Compound & Symmetry & Theory & Remark & Result & measured \\
\hline
AgCuInGaTe₄ & I-4 & derived from HSE06, and from the study of doping limits (r²SCAN, against HSE06's band edges) & - & doping-limit window width 0.99 eV & - \\
zinc-blende CdS & F-43m & r2SCAN & - & crystal density 4.72 g cm⁻³; formation energy ΔEcp relative to the most competing phases -414 meV atom⁻¹; crystal binding energy relative to isolated atoms 2.82 eV/atom & density 4.82 g/cm³ (cubic); CdS (P63mc): cohesive energy 2.853 eV per atom \\
Ag₂HgSnTeS₃ & Cm & HSE06 & - & calculated minimum direct band gap 0.66 eV; calculated band gap including spin-orbit coupling 0.65 eV & - \\
Ba2ZnTeO6 & Fm-3m & PBEsol & - & volume per atom 13.3 Å³/atom & - \\
Zr₂I₃Br & Pmn2₁ & r2SCAN & - & net spin moment 0.00 μB per atom & - \\
NaCuZr₂F₁₁ & P-1 & r²SCAN+U & the magnetic order is undecided & site magnetic moment (max.) 0.83 Bohr magnetons; saturation magnetic polarisation Js 0.06 T; ferromagnetic stabilization energy relative to the lowest competing magnetic order 0.0 meV per magnetic atom & - \\
CrGeO₄ & I4₁md & HSE06 & - & calculated band gap 1.25 eV & - \\
LiNi₂O₄ & Imma & r²SCAN+U+rVV10 & - & crystal density 4.89 g cm⁻³; formation energy ΔEcp relative to the most competing phases 1 meV atom⁻¹ & - \\
MgPt₆Cu & Fm-3m & r2SCAN & - & net spin moment 0.00 μB per atom & - \\
Ba3AgN & P63/mmc & r2SCAN & - & ΔHf -0.40 eV/atom & - \\
Nb₃W(PO₄)₆ & R3 & r²SCAN+rVV10 & - & crystal density 3.55 g cm⁻³; formation energy ΔEcp relative to the most competing phases 2 meV atom⁻¹; crystal binding energy relative to isolated atoms 6.01 eV/atom & - \\
Sc₄HfN₄ & R-3m & r²SCAN+rVV10 & - & B0 168 GPa & - \\